DFT results

compound  space group  system  method  remark  result
LaYCu<sub>2</sub>O<sub>2</sub>Te<sub>2</sub>  P4mm  P substituting for Te (P<sub>Te</sub>) (site 2 of 2), site fraction 1/8  DFT-r2SCAN  -  unit cell dimension a 4.066 Å; c-axis lattice parameter 9.280 Å; average nearest-neighbor distance at the 4-coordinate dopant site 2.316 Å; relative change in mean atomic volume -1.942 %
La3CuAl3Si2  P31m  Ga substituting for Si, 1 in 6  DFT-r2SCAN  -  energy of substitution 0.14 eV
RuI3  P63/mcm  Fe substituting for Ru, 1 in 6  rVV10  -  energy of substitution -0.10 eV
spinel GeCu<sub>2</sub>O<sub>4</sub>  -  Mo substituting for Cu (Mo<sub>Cu</sub>), site fraction 1/8  DFT-r2SCAN  doubtful: the moment doesn't fit the electron count, so bands are partly filled on this k-mesh  cell spin magnetic moment 2.287 Bohr magnetons; maximum local spin moment 1.709 Bohr magnetons